{"formula": "V_O defect in a stack of a-ZrO₂ sandwiched between TiN(001) electrodes, with added O at an areal density of 5.2 nm⁻²", "case": "1.9 Å from the outermost atomic plane of the electrode at interface 1, coordinated by 1 Ti and 2 Zr, 8.6×10¹³ cm⁻²", "xc": "DFT (r2SCAN)", "remark": "one site in one model; only metastable here", "change in the electrode's Bader electron count caused by the defect": 0.81, "shortest cross-vacancy distance d_Ti–Zr [angstrom]": 3.80}